Calculated properties

Calculations on the initial uptake of tris(acetylacetonato)ruthenium with no inhibitor on bare cubic TaN(100), distorted versus amorphous Si3N4 with 4.3 NH2 and 4.3 NH per nm² (partial pressure of the precursor: 10 Pa) with transition-state theory on optB88-vdW//r²SCAN+rVV10 (no better than guessing on published processes) (remark: r2SCAN+rVV10 missed its lab check on sticking probabilities; first steps on ideal surfaces, not a film's selectivity; one patch of a glass that a learned potential made; the slab has a lower form; this approach missed its lab check on selectivity; uptake on TaN(100) may be too high) yield a log10 of the uptake rate on TaN(100) over that on Si3N4 (150 °C) of 10.5, a log10 of the uptake rate on TaN(100) over that on Si3N4 (250 °C) of 10 and a log10 of the uptake rate on TaN(100) over that on Si3N4 (350 °C) of 9.6.